Computed values

Compound & Symmetry & System & Functional & Result \\
\hline
silver magnesium indium sulfide (AgMg2InS4) & Cm & - & r2SCAN+rVV10, from the elastic constants & polycrystalline longitudinal sound velocity 4.68 km s⁻¹; polycrystalline transverse sound velocity 2.14 km s⁻¹; Debye temperature (TD) derived from the elastic tensor 251 K \\
lutetium indium oxide (LuInO3) & R-3 & - & an optimally tuned hybrid with spin-orbit coupling & calculated E_gap 5.12 eV \\
Zr8O3N2 & C2/m & - & r2SCAN & crystallographic density Dx 6.94 g/cm^3; cohesive energy (E_coh) 6.75 eV atom⁻¹; total DOS at the Fermi energy 0.50 per eV per atom \\
lanthanum aluminum germanide (LaAlGe2) & P-3m1 & - & PBEsol & logarithmic average phonon frequency ω_log 11.3 meV; λL (clean limit) 72 nm; ξ_clean 140 nm; superconducting gap anisotropy on the Fermi surface 70 %; twice the first moment of the Eliashberg function α²F(ω) 191 meV² \\
Ni-Rh-Sn compound NiRhSn4 & P4/mmm & - & r2SCAN & G 40 GPa; Young modulus 105 GPa \\
Ta-Mo compound Ta7Mo & P4/mmm & - & r2SCAN+rVV10 & G 64 GPa; Young modulus 175 GPa \\
Mg-Fe-Rh compound Mg5FeRh6 & Immm & - & r2SCAN & net magnetic moment μ 0.00 μB/atom \\
silver zinc indium selenide (AgZn2InSe4) & I-42m & - & r2SCAN & E_f -0.68 eV atom⁻¹ \\
yttrium nickel germanide (YNi5Ge3) & Pnma & - & r2SCAN, Reuss's bound at 300 K & BR (300 K, r2SCAN) 150.8 GPa \\
trigonal BaSi2 & P-3m1 & - & PBEsol with the coupling to phonons & electronic heat capacity coefficient γel 3.39 mJ/(mol K²) \\
rubidium thallium titanium oxide (RbTlTiO3) & Pnma & temperature: 300 & r2SCAN+rVV10 & κL along c at room temperature (r2SCAN-BTE) 0.72 W m⁻¹ K⁻¹ \\
1T-niobium ditelluride & - & - & r2SCAN+rVV10, from the optical spectrum & ωp,intra 3.39 eV \\
cubic perovskite SrCrO3 & Pm-3m & - & r2SCAN & crystallographic density Dx 5.63 g/cm^3; energy relative to competing phases 21 meV/atom; cohesive energy (E_coh) 5.42 eV atom⁻¹; total DOS at the Fermi energy 0.44 per eV per atom \\
In3GeO6 & R-3 & - & r2SCAN & smallest principal value of the phonon-limited resistivity tensor at room temperature 21.66 micro-ohm cm \\
LiScSeS & R3m & - & r2SCAN & bulk modulus 54 GPa \\
gallium selenide (Ga11Se16) & P-4m2 & - & r2SCAN, from the optical spectrum & ωp,intra 2.20 eV \\